| Crystal | Symmetry | Case | experiment | Functional | Remark | Result |
|---|---|---|---|---|---|---|
| AlRhO3 | R3m, No. 160 | - | - | DD-RSH-CAM with spin-orbit coupling | - | calculated excess of the least direct gap over the band gap by DD-RSH-CAM 0.05 eV |
| Sc2SiBSe | P63/mmc, No. 194 | (11-20) face | - | DFT-r2SCAN | - | work function 3.85 eV |
| ZrTa2Nb5 | I4/mmm | - | - | DFT-PBEsol | - | bulk modulus 174 GPa |
| Ni3CuBe4 | Im-3m, No. 229 | - | - | DFT-r2SCAN | - | shear modulus 82 GPa; Young's modulus 214 GPa |
| CsAgCuTaTe4 | Ama2, No. 40 | - | - | DFT-r2SCAN | - | shear modulus 6 GPa; Young's modulus 17 GPa |
| Au2SbAsTe2 | P21/c, No. 14 | - | - | DFT-HSE06 | - | calculated band gap 0.58 eV |
| Sr2La2MgO4(O2)2 | C2/c, No. 15 | - | - | DFT-r2SCAN | - | density 5.46 g/cm³; energy above competing phases 71 meV/atom; cohesive energy 5.54 eV/atom |
| Cs6Cd6Te11 | P1, No. 1 | gap: HSE06, wavelength: 589, thickness: 500 | - | r2SCAN+rVV10 | - | calculated Kane energy of the transition across the least direct gap 0.04 eV |
| nordenskiöldine (CaSn(BO3)2) | - | - | - | DFT-r2SCAN | - | net magnetic moment 0.00 μB per atom |
| Mg6Sn2NH | Fm-3m, No. 225 | (110) face | - | DFT-r2SCAN | - | surface energy 0.81 J/m² |
| In4S3 | C2/m, No. 12 | - | - | DFT-r2SCAN | - | shear modulus 8 GPa; Young's modulus 19 GPa |
| YMgGa | P63/mmc | - | - | DFT-r2SCAN | - | density 4.48 g/cm³; energy above competing phases 119 meV/atom; cohesive energy 3.35 eV/atom; states at Fermi level 0.48 per eV per atom |
| Li2In3AlGe2Sb2 | C2, No. 5 | - | - | DFT-r2SCAN | - | net magnetic moment 0.00 μB per atom |
| Ni5MnTi2O12 | R3, No. 146 | - | - | r2SCANh | - | calculated band gap 2.02 eV |
| Sb2As4Te3 | P-3m1, No. 164 | - | - | r2SCAN+D4 | - | shear modulus 24 GPa; Young's modulus 60 GPa |
| BeAl2O4 | R-3 | temperature: 300 | BeAl2O4 (alexandrite, Pnma): thermal conductivity = 0.23 W/(cm K) (300 K) | DFT-r2SCAN | - | lattice thermal conductivity in its best direction at 300 K by the Boltzmann equation in r2SCAN 49.80 W/(m K); mean lattice thermal conductivity with one isotope of each element at 300 K by the Boltzmann equation in r2SCAN 36.82 W/(m K); share of the heat-carrying phonons' scattering that is by four-phonon collisions at 300 K by the Boltzmann equation in r2SCAN 3.6 %; free path beyond which half of the heat is carried at 300 K by the Boltzmann equation in r2SCAN 137.1 nm; lattice thermal conductivity along a at 300 K by the Boltzmann equation in r2SCAN 30.20 W/(m K); lattice thermal conductivity along b at 300 K by the Boltzmann equation in r2SCAN 30.20 W/(m K) |
| cubic BaTiO3 | Pm-3m | (211) surface | - | DFT-r2SCAN | - | ionization potential 6.15 eV |
| YSnS2 | R-3m, No. 166 | - | - | r2SCAN+rVV10 | - | bulk modulus 51 GPa |
| CuNb3O8 | P-1, No. 2 | - | CuNb3O8 (P21/c): band gap = 1.3 eV (300 K) | DFT-HSE06 | - | calculated band gap 1.87 eV |
| ZnBe2Te3 | Imm2, No. 44 | (010) face | - | DFT-r2SCAN | - | surface energy 0.37 J/m² |
| GePO3N | P1 | (1-10) surface | - | DFT-r2SCAN | may be polar | surface energy 1.41 J/m² |
| SrMg3SnN4 | P42/m, No. 84 | - | - | r2SCANh | - | volume 14.0 Å³ per atom |
| RbNaCaI3Br | Pnma | - | - | DFT-r2SCAN | - | net magnetic moment 0.00 μB per atom |
| CsZnVO4·H2O | P1, No. 1 | - | - | DFT-r2SCAN | - | volume 13.8 Å³ per atom |
| TiTaRu2 | Fm-3m, No. 225 | - | - | DFT-PBEsol | - | bulk modulus 255 GPa |
| CdAlAsTe | Pmm2 | temperature: 300 | - | Boltzmann equation in PET-MAD, on a structure that the potential relaxed and DFT didn't | - | mean lattice thermal conductivity at 300 K by the Boltzmann equation in a learned potential 8.92 W/(m K); lattice thermal conductivity in its best direction at 300 K by the Boltzmann equation in a learned potential 10.47 W/(m K); lattice thermal conductivity in its worst direction at 300 K by the Boltzmann equation in a learned potential 6.65 W/(m K); ratio of the best direction's lattice thermal conductivity to the worst's at 300 K by the Boltzmann equation in a learned potential 1.57; mean lattice thermal conductivity with one isotope of each element at 300 K by the Boltzmann equation in a learned potential 9.08 W/(m K); mean width of the phonons, as a share of their frequency, at 300 K by the Boltzmann equation in a learned potential 1.19 % |
| Pd5BH4 | R-3m | - | - | anisotropic Eliashberg theory in r2SCAN | - | superconducting temperature by anisotropic Eliashberg theory in r2SCAN 1.5 K |
| TlBa2NbO6 | R-3, No. 148 | - | - | G0W0 with spin-orbit coupling | - | calculated band gap 3.92 eV |
| Sr3Bi4CdO12 | P1 | - | - | DFT-HSE06 | - | net magnetic moment 0.00 μB per atom |
| Cs2Ag | P21/m, No. 11 | - | - | DFT-r2SCAN | - | volume 66.0 Å³ per atom |
| rubidium indium diselenide | I4/mcm, No. 140 | - | - | r2SCAN+rVV10 | - | density 4.99 g/cm³; cohesive energy 3.34 eV/atom |
| CaFeScO4 | P21/m, No. 11 | (100) face | - | r2SCAN+U | - | surface energy 1.41 J/m² |